Computed values

## Ag3RhCa2 in R-3m, #166
DFT (r2SCAN) results
field gradient Vzz (Ag): -12.4 ×10²¹ V/m²
field gradient's asymmetry (Ag): 0.20

## K3NaAg2H6 in P-3m1
DFT (r2SCAN) results
field gradient Vzz (H): 0.66 ×10²¹ V/m²
field gradient's asymmetry (H): 0.21
quadrupole coupling size (H): 0.046 MHz
highest NQR line (H): 0.037 MHz

## VFeMg14O16 in Pmmm, #47
r2SCAN+U results
field gradient Vzz (Fe): 18.1 ×10²¹ V/m²
field gradient's asymmetry (Fe): 0.17
field gradient Vzz (V): -0.69 ×10²¹ V/m²
field gradient's asymmetry (V): 0.08
quadrupole coupling size (V): 0.862 MHz
highest NQR line (V): 0.185 MHz

## BaMgRuIn2 in P4/mmm
DFT (r2SCAN) results
field gradient Vzz (In): -30.9 ×10²¹ V/m²
field gradient's asymmetry (In): 0.33
quadrupole coupling size (In): 577 MHz
highest NQR line (In): 95.4 MHz

## NiCo6P4 in P-6m2, #187
DFT (r2SCAN) results
field gradient Vzz (Ni): 4.96 ×10²¹ V/m²
field gradient's asymmetry (Ni): 0.01
quadrupole coupling size (Ni): 19.4 MHz
highest NQR line (Ni): 9.71 MHz

## Co4Nb9Ge in I4/mcm, #140
DFT (r2SCAN) results
field gradient Vzz (Ge): 11.7 ×10²¹ V/m²
field gradient's asymmetry (Ge): 0.02
quadrupole coupling size (Ge): 55.3 MHz
highest NQR line (Ge): 9.22 MHz

## BiLa2Tl3Se6 in C2/m, #12
r2SCAN+rVV10 results
field gradient Vzz (La): 3.69 ×10²¹ V/m²
field gradient's asymmetry (La): 0.13
quadrupole coupling size (La): 18.4 MHz
highest NQR line (La): 3.93 MHz
field gradient Vzz (Bi): -7.81 ×10²¹ V/m²
field gradient's asymmetry (Bi): 0.27

## LaNaCsCl5 in C2/c, #15
r2SCAN+rVV10 results
field gradient Vzz (Cs): 6.00 ×10²¹ V/m²
field gradient's asymmetry (Cs): 0.89
quadrupole coupling size (Cs): 0.498 MHz
highest NQR line (Cs): 0.098 MHz
field gradient Vzz (Na): 0.71 ×10²¹ V/m²
field gradient's asymmetry (Na): 0.49

## PuCuLi2Cl8 in P-1, #2
r2SCAN+U+rVV10 results
field gradient Vzz (Li): 0.079 ×10²¹ V/m²
field gradient's asymmetry (Li): 0.69
quadrupole coupling size (Li): 0.077 MHz
highest NQR line (Li): 0.041 MHz
field gradient Vzz (Cu): -15.1 ×10²¹ V/m²
field gradient's asymmetry (Cu): 0.05

## Ca2SeS in P4/mmm, #123
DFT (r2SCAN) results
field gradient Vzz (Se): 0.034 ×10²¹ V/m²
field gradient's asymmetry (Se): 0.00
field gradient Vzz (S): -0.017 ×10²¹ V/m²
field gradient's asymmetry (S): 0.00
quadrupole coupling size (S): 0.028 MHz
highest NQR line (S): 0.014 MHz

## NpCrYO6 in P-31c, #163
r2SCAN+U results
field gradient Vzz (Y): -1.88 ×10²¹ V/m²
field gradient's asymmetry (Y): 0.00
field gradient Vzz (Cr): -0.47 ×10²¹ V/m²
field gradient's asymmetry (Cr): 0.00
quadrupole coupling size (Cr): 1.71 MHz
highest NQR line (Cr): 0.853 MHz

## Ca4RuZn in C2/c
DFT (r2SCAN) results
field gradient Vzz (Ru): -10.0 ×10²¹ V/m²
field gradient's asymmetry (Ru): 0.13
quadrupole coupling size (Ru): 111 MHz
highest NQR line (Ru): 33.2 MHz
field gradient Vzz (Zn): 1.08 ×10²¹ V/m²
field gradient's asymmetry (Zn): 0.04

## LaAg3(CN)6·3H2O in P63/mcm, #193
r2SCAN+rVV10 results
field gradient Vzz (C): -6.32 ×10²¹ V/m²
field gradient's asymmetry (C): 0.08
field gradient Vzz (O): -14.9 ×10²¹ V/m²
field gradient's asymmetry (O): 0.71
quadrupole coupling size (O): 9.22 MHz
highest NQR line (O): 2.56 MHz

## Sn3TeSe8 in R-3m, #166
r2SCAN+rVV10 results
field gradient Vzz (Sn): -0.29 ×10²¹ V/m²
field gradient's asymmetry (Sn): 0.73
field gradient Vzz (Te): 1.30 ×10²¹ V/m²
field gradient's asymmetry (Te): 0.00

## CrMo4Nb in P4/mmm, #123
DFT (r2SCAN) results
field gradient Vzz (Nb): 1.76 ×10²¹ V/m²
field gradient's asymmetry (Nb): 0.00
quadrupole coupling size (Nb): 13.6 MHz
highest NQR line (Nb): 2.27 MHz
field gradient Vzz (Cr): -1.95 ×10²¹ V/m²
field gradient's asymmetry (Cr): 0.00

## Au6Ag2Ge in Cmmm, #65
DFT (r2SCAN) results
field gradient Vzz (Ag): 2.13 ×10²¹ V/m²
field gradient's asymmetry (Ag): 0.98
field gradient Vzz (Ge): -4.31 ×10²¹ V/m²
field gradient's asymmetry (Ge): 0.80
quadrupole coupling size (Ge): 20.4 MHz
highest NQR line (Ge): 3.22 MHz

## Na5KTe3 in Cmcm, #63
r2SCAN+rVV10 results
field gradient Vzz (K): 1.54 ×10²¹ V/m²
field gradient's asymmetry (K): 0.11
quadrupole coupling size (K): 2.24 MHz
highest NQR line (K): 1.12 MHz

## Pd3Gd7 in P63mc, #186
DFT (r2SCAN) results
field gradient Vzz (Pd): 11.5 ×10²¹ V/m²
field gradient's asymmetry (Pd): 0.01
quadrupole coupling size (Pd): 184 MHz
highest NQR line (Pd): 55.1 MHz

## Ga3ZnBa6 in P21/m, #11
DFT (r2SCAN) results
field gradient Vzz (Zn): 2.53 ×10²¹ V/m²
field gradient's asymmetry (Zn): 0.36
quadrupole coupling size (Zn): 7.48 MHz
highest NQR line (Zn): 2.19 MHz

## Te3Se in P4/mmm, #123
r2SCAN+rVV10 results
field gradient Vzz (Se): -0.68 ×10²¹ V/m²
field gradient's asymmetry (Se): 0.00

## GaRh5Nb4 in Pmmm, #47
DFT (r2SCAN) results
field gradient Vzz (Ga): 6.24 ×10²¹ V/m²
field gradient's asymmetry (Ga): 0.44
quadrupole coupling size (Ga): 25.8 MHz
highest NQR line (Ga): 13.3 MHz

## Sc3ZrRu2 in P4/mmm
DFT (r2SCAN) results
field gradient Vzz (Zr): -1.16 ×10²¹ V/m²
field gradient's asymmetry (Zr): 0.00
quadrupole coupling size (Zr): 4.92 MHz
highest NQR line (Zr): 1.48 MHz
field gradient Vzz (Ru): 2.72 ×10²¹ V/m²
field gradient's asymmetry (Ru): 0.00

## IrLa2Sr in R-3m, #166
DFT (r2SCAN) results
field gradient Vzz (Sr): -1.00 ×10²¹ V/m²
field gradient's asymmetry (Sr): 0.00
quadrupole coupling size (Sr): 7.34 MHz
highest NQR line (Sr): 1.22 MHz
field gradient Vzz (La): 1.68 ×10²¹ V/m²
field gradient's asymmetry (La): 0.00

## SrPtCu in Imma
DFT (r2SCAN) results
field gradient Vzz (Sr): -1.30 ×10²¹ V/m²
field gradient's asymmetry (Sr): 0.72
quadrupole coupling size (Sr): 9.57 MHz
highest NQR line (Sr): 1.53 MHz
field gradient Vzz (Cu): -5.58 ×10²¹ V/m²
field gradient's asymmetry (Cu): 0.80